Computed values

DFT-PBEsol predicts that In$_3$Al$_2$GaN$_6$ in C2/m (remark: doubtful: it includes the strain energy of another functional's geometry) has a ΔE$_{mix}$ vs. R-3m InAlN$_2$ and R-3m InGaN$_2$ of 3.913 meV/atom.